First-principles data

Within AM05, SrPtAs [P-6m2] is found to have a density of states N(E) averaged over approximately E_F ± 0.2 eV of 0.489 states/eV per atom, an average electron speed at the Fermi level of 5.917 10⁵ m/s and an energy difference ΔE with respect to the P63/mmc phase of -4.15 meV/atom. CsLuScF7 [Amm2] was studied in DFT (PBEsol), where its average high-frequency dielectric constant equals 2.487 and its n_∞ (orientational average) equals 1.577.